Calculated properties

Ca3GaAl2Sb (Imm2), (100) surface, 4.3 Å film
functional: PBE
specific surface energy: 0.71 J m⁻²

CsCNS (Pnma), (100) surface, 7.9 Å film
functional: PET-OMat-S (machine-learned potential)
specific surface energy: 0.07 J m⁻²

CoNi₂Si₆ (100) (Immm), thickness t = 5.7 Å
functional: MACE-MPA-0 (machine-learned potential)
specific surface energy: 1.36 J m⁻²

ordered Ta₀.₅Nb₀.₅Te₄ (100) (P422), thickness t = 6.6 Å
functional: PBE
specific surface energy: 0.11 J m⁻²

B4 MgO (10-10), thickness t = 8.6 Å
functional: SevenNet-l3i5 (machine-learned potential)
specific surface energy: 1.23 J m⁻²
experimental value: MgO (Fm-3m): mean surface energy 1 J/m² (298 K, in vacuum or inert gas)

Ge3C (P3m1), (11-20) surface, 5.4 Å film
functional: PET-OMat-S (machine-learned potential)
specific surface energy: 0.50 J m⁻²

chalcopyrite AgGaSe2 (I-42d), (110) surface, 6.4 Å film
functional: AM05
remark: doubtful: it includes the strain energy of another functional's geometry
specific surface energy: 0.29 J m⁻²

bcc In (110), thickness t = 13.4 Å
functional: MACE-MPA-0 (machine-learned potential)
specific surface energy: 0.32 J m⁻²
experimental value: In (I4/mmm): mean surface energy 0.674 J/m² (high temperature, near melting point)

Na₂Au (101) (I4/mcm), thickness t = 11.2 Å
functional: PBE
specific surface energy: 0.34 J m⁻²

ordered ZnS₀.₅Se₀.₅ (11-20) (R3m), thickness t = 3.9 Å
functional: PET-MAD-S 1.6 (machine-learned potential)
specific surface energy: 0.39 J m⁻²

Cd₅HgSe₃Te₃ (010) (Cm), thickness t = 13.4 Å
functional: r2SCAN
remark: doubtful: it includes the strain energy of another functional's geometry
specific surface energy: 0.27 J m⁻²

LiCrPBr (11-20) (P3m1), thickness t = 3.5 Å
functional: PBEsol
specific surface energy: 0.56 J m⁻²

TaWSi₄ (010) (Cmmm), thickness t = 11.9 Å
functional: r²SCAN+SOC
remark: doubtful: it includes the strain energy of another functional's geometry
specific surface energy: 2.32 J m⁻²

NbP₂ (100) (C2/m), thickness t = 3.9 Å
functional: LDA
remark: doubtful: it includes the strain energy of another functional's geometry
specific surface energy: 2.36 J m⁻²

MnNiZn2 (P4/mmm), (110) surface, 3.7 Å film
functional: LDA
specific surface energy: 2.02 J m⁻²

TiNiSi₂ (001) (Pmmn), thickness t = 14.5 Å
functional: r2SCAN
remark: doubtful: it includes the strain energy of another functional's geometry
specific surface energy: 1.24 J m⁻²